First-principles data

Compound & Symmetry & System & Method & Remark & Result \\
\hline
zinc-blende CdTe & - & Cd-site Cu, charge -1, atom: Cd with 4 Te at 2.82 to 2.86 Å, 4.5 Å from the defect & r2SCAN ΔSCF & such values missed their lab check, which had only other elements & E$_{B}$(Cd 3d) − E$_{B}$(Cd 3d, perfect crystal) -0.32 eV; initial-state term of ΔE$_{B}$(Cd 3d) (defective minus perfect crystal) -0.30 eV; ΔE$_{B}$(Cd 3d) due to final-state effects (vs. the pristine host) -0.02 eV \\
wurtzite GaN & P63mc & Cd on Ga's site next to O on N's site, charge 0, atom: Cd with 3 N at 2.16 Å and 1 O at 2.28 Å, part of the defect & r2SCAN ΔSCF & such values missed their lab check, which had only other elements & Cd 3d BE shift referenced to the cadmium-on-gallium defect with charge -1 0.83 eV; initial-state contribution to the Cd 3d core-level shift relative to substitutional Cd on the Ga site in charge state -1 0.75 eV; core-hole screening contribution to the Cd 3d binding-energy shift with respect to substitutional Cd_Ga with charge -1 0.08 eV \\